Q: What does r2SCAN give for a (0001)-oriented surface of Hf4P2N3 (R-3m)?
A: The surface energy is 0.44 J/m^2.

Q: What does r2SCAN give for the (001) surface of AgHg2InS4 (I-42m)?
A: The surface energy is 0.18 J/m^2.

Task: estimate the r2SCAN result for a (001)-oriented surface of Mg5RhPd5Pb (P4/nmm).
Answer: surface energy 0.63 J/m^2

Q: What does r2SCAN give for a (110)-oriented surface of BaMgH3Cl (Pnma)?
A: The surface energy is 0.33 J/m^2.

Task: estimate the r2SCAN result for the (130) surface of Y2CrB6 (Pbam).
Answer: surface energy 2.76 J/m^2

Q: What does r2SCAN+rVV10 give for a (100)-oriented surface of CdBe3S4 (P21)?
A: The surface energy is 0.69 J/m^2.

Task: estimate the r2SCAN result for a (211)-oriented surface of Y4PdGa12 (Im-3m).
Answer: surface energy 1.21 J/m^2

Task: estimate the r2SCAN result for a (110)-oriented surface of K2TaNbO6 (P4mm).
Answer: surface energy 1.17 J/m^2

Q: What does r2SCAN+rVV10 give for the (111) surface of CoZn3 (Pm-3m)?
A: The surface energy is 1.35 J/m^2.

Q: What does r2SCAN give for a (100)-oriented surface of Cu5CdV2O12 (Pn-3)?
A: The surface energy is 0.87 J/m^2.

Task: estimate the r2SCAN result for the (10-10) surface of ScTa3N4 (P-3m1).
Answer: surface energy 2.01 J/m^2

Task: estimate the r2SCAN result for a (121)-oriented surface of Tl2ZnO2 (Ibam) (remark: perhaps lowered by a distortion).
Answer: surface energy 0.11 J/m^2